DFT results

MgZnGe$_2$O$_6$ (R3), $\mathrm{F_{O}}$ defect (3-fold site), 1 out of 24
functional: DFT (r2SCAN)
cell parameter a: 5.003 Å
cell parameter along the c axis: 13.91 Å
average distance from the dopant site to its 3 nearest neighbors: 2.107 Å
change in average atomic volume: 2.409 %